F on O's site in amorphous In-Ga-Zn oxide (In:Ga:Zn = 1:3:2), at an O site originally bonded to Ga at 1.87 Å, Ga at 1.87 Å, Ga at 1.88 Å; HSE06 (remark: a learned potential made the glass; not checked against measurements; one site in one model); incorporation energy of ½F2 into the O vacancy (initial charge 0, final charge +1, Fermi energy at the CBM, negative if exothermic) -3.97 eV; incorporation energy of ½F2 into the O vacancy (initial charge +2, final charge +1, Fermi energy at the CBM, negative if exothermic) -5.18 eV
clean (110) surface of tungsten, reaction Hf(MeCp)2Me2 → C14H19Hf* + H* (by C-H scission; Hf(MeCp)2Me2 = dimethylbis(methylcyclopentadienyl)hafnium) at a full inhibitor layer of aniline (bound by aniline → C6H6N* + ½ H2; 2.0 per nm²), 1.48 nm² cell; rev-vdW-DF2//r2SCAN+rVV10 (remark: not checked against measurements; an unconfirmed saddle); transition-state level, with the zero of energy at the separated reactants 0.05 eV; activation energy from the adsorbed state 0.98 eV; ΔE_TS, inhibited minus uninhibited surface, each at its best site 2.11 eV
reaction Ir(EtCp)(chd)* → Ir(chd)* + (EtCp)* on Ir(111), chd: 1,3-cyclohexadiene; r2SCAN+rVV10//rev-vdW-DF2 (remark: the same calculation in rev-vdW-DF2 missed its lab check; DFT didn't follow the whole path; the saddle is mainly another motion than the bond's breaking); activation energy from the adsorbed reactant 0.38 eV; E_TS relative to the gas-phase reactant -1.33 eV
NbPd2 (space group Immm), r2SCAN structure, axes a < b < c; PBEsol; mean Fermi velocity v_F 5.91 ×10⁵ m/s